Simulation summary

## TiTa3P4 [C2]
PET-OMat-S (machine-learned potential) results
shear modulus (VRH average): 104.3 GPa
Young's modulus (Voigt–Reuss–Hill average): 265.3 GPa
frequency of the highest optical mode at Γ in the computed cell: 395.4 cm-1
energy of mixing ΔE_mix (reference states: TiP and TaP, both in space group I41md): -16.50 meV atom⁻¹
ν (Hill average): 0.272
longitudinal sound speed in the polycrystalline material: 5.959 km/s

## Sn6Te3SeS4 [P1]
PET-OMat-S (machine-learned potential) results
shear modulus (VRH average): 9.69 GPa
Young's modulus (Voigt–Reuss–Hill average): 25.62 GPa
frequency of the highest optical mode at Γ in the computed cell: 218.6 cm-1
energy of mixing ΔE_mix (reference states: Sn3Te2S2 and Sn3Se2S2, both in space group C2/m): 2.752 meV atom⁻¹
ν (Hill average): 0.322
longitudinal sound speed in the polycrystalline material: 2.677 km/s

## AlAg4Mg3 [I4/mmm]
PET-OMAD-S (machine-learned potential) results
shear modulus (VRH average): 28.54 GPa
Young's modulus (Voigt–Reuss–Hill average): 76.06 GPa
elastic stiffness coefficient c11: 135.3 GPa
elastic stiffness coefficient c12: 23.69 GPa
elastic stiffness coefficient c13: 68.86 GPa
elastic stiffness coefficient c33: 86.94 GPa

## CoCr8 [I4/mmm]
MACE-MPA-0 (machine-learned potential) results
shear modulus (VRH average): 108.4 GPa
Young's modulus (Voigt–Reuss–Hill average): 270.0 GPa
elastic stiffness coefficient c11: 338.3 GPa
elastic stiffness coefficient c12: 93.03 GPa
elastic stiffness coefficient c13: 97.11 GPa
elastic stiffness coefficient c33: 341.1 GPa

## ZnCu2GeTe3Se [Cm]
PET-MAD-S 1.6 (machine-learned potential) results
shear modulus (VRH average): 25.13 GPa
Young's modulus (Voigt–Reuss–Hill average): 65.32 GPa
frequency of the highest optical mode at Γ in the computed cell: 229.4 cm-1
energy of mixing ΔE_mix (reference states: Cu2ZnGeTe4 and Cu2ZnGeSe4, both in space group I-42m): 8.581 meV atom⁻¹
ν (Hill average): 0.299
longitudinal sound speed in the polycrystalline material: 3.876 km/s

## Mg5Se3STe [Cm]
PET-OMAD-S (machine-learned potential) results
shear modulus (VRH average): 39.74 GPa
Young's modulus (Voigt–Reuss–Hill average): 97.77 GPa
frequency of the highest optical mode at Γ in the computed cell: 287.7 cm-1
energy of mixing ΔE_mix (reference states: Mg5Se4Te and Mg5S4Te, both in space group I4/m): 3.575 meV atom⁻¹
ν (Hill average): 0.230
longitudinal sound speed in the polycrystalline material: 5.233 km/s

## CsScCdBr6 [P312]
PET-MAD-S 1.6 (machine-learned potential) results
shear modulus (VRH average): 6.26 GPa
Young's modulus (Voigt–Reuss–Hill average): 16.78 GPa
elastic stiffness coefficient c11: 29.28 GPa
elastic stiffness coefficient c12: 13.90 GPa
elastic stiffness coefficient c13: 12.74 GPa
elastic stiffness coefficient c33: 21.38 GPa

## MnTiSc2Si2 [P-4m2]
PET-OMat-S (machine-learned potential) results
shear modulus (VRH average): 50.72 GPa
Young's modulus (Voigt–Reuss–Hill average): 130.5 GPa
elastic stiffness coefficient c11: 122.5 GPa
elastic stiffness coefficient c12: 95.50 GPa
elastic stiffness coefficient c13: 70.03 GPa
elastic stiffness coefficient c33: 213.3 GPa

## V2RbCsN4 [F-43m]
DFT-r2SCAN results
shear modulus (VRH average): 45.32 GPa
Young's modulus (Voigt–Reuss–Hill average): 120.3 GPa
frequency of the highest optical mode at Γ in the computed cell: 1063 cm-1
ν (Hill average): 0.328
longitudinal sound speed in the polycrystalline material: 6.344 km/s
S-wave velocity of the polycrystalline material: 3.213 km/s

## AlMg2NaSeS3 [Cm]
DFT-PBEsol results
shear modulus (VRH average): 13.05 GPa
Young's modulus (Voigt–Reuss–Hill average): 35.55 GPa
ν (Hill average): 0.362
longitudinal sound speed in the polycrystalline material: 4.980 km/s
S-wave velocity of the polycrystalline material: 2.314 km/s
elastic-constant Debye temperature TD: 271.6 K

## Ag12Al5Ga [P-62m]
PET-OMat-S (machine-learned potential) results
shear modulus (VRH average): 33.45 GPa
Young's modulus (Voigt–Reuss–Hill average): 89.18 GPa
elastic stiffness coefficient c11: 142.4 GPa
elastic stiffness coefficient c12: 68.52 GPa
elastic stiffness coefficient c13: 58.50 GPa
elastic stiffness coefficient c33: 145.4 GPa

## CaY2O4 [Fd-3m]
DFT-HSE06 results
shear modulus (VRH average): 51.68 GPa
Young's modulus (Voigt–Reuss–Hill average): 135.7 GPa
elastic stiffness coefficient c11: 169.4 GPa
elastic stiffness coefficient c12: 95.99 GPa
elastic stiffness coefficient c44: 65.01 GPa
ν (Hill average): 0.312